First-principles data

## Ru6Al5Si (Cmmm), 99Ru Mössbauer spectrum
DFT (r2SCAN) results
average isomer shift relative to Ru metal: -0.39 mm/s

## Sr3CaRu2O9 (P21/c), 99Ru nuclear gamma resonance (NGR) spectrum
DFT (r2SCAN) results
average isomer shift relative to Ru metal: 0.07 mm/s

## Ta3WRu2 (Imma), 99Ru nuclear gamma resonance (NGR) spectrum
DFT (r2SCAN) results
average isomer shift relative to Ru metal: -0.03 mm/s

## TaRu7 (P-6m2), 99Ru nuclear gamma resonance (NGR) spectrum
DFT (r2SCAN) results
average isomer shift relative to Ru metal: 0.02 mm/s

## Mn7Ru6 (C2), 99Ru nuclear gamma resonance (NGR) spectrum
DFT (r2SCAN) results
average isomer shift relative to Ru metal: -0.14 mm/s

## V6MoRu5 (Cmmm), 99Ru nuclear gamma resonance (NGR) spectrum
DFT (r2SCAN) results
average isomer shift relative to Ru metal: 0.09 mm/s

## Mo2Ru5GaB2 (P4/mbm), 99Ru Mössbauer spectrum
DFT (r2SCAN) results
average isomer shift relative to Ru metal: -0.21 mm/s

## Y3BiRu4O14 (R-3m), 99Ru nuclear gamma resonance (NGR) spectrum
DFT (r2SCAN) results
average isomer shift relative to Ru metal: -0.27 mm/s